Simulation summary

Si substituting for Cu at the Σ5 (310)[001] symmetric tilt grain boundary in θ-CuAl2 (solute coverage of 1.1 nm⁻²) was studied in r2SCAN (remark: may include another fault beside the boundary; the solute's site lies off the boundary plane), where its shortest Si-Cu distance equals 2.29 Å, its shortest Si-Al distance equals 2.52 Å, its Bader charge of the Si solute equals -1.99 e and its expansion normal to the boundary, relative to the clean one equals 0.03 Å.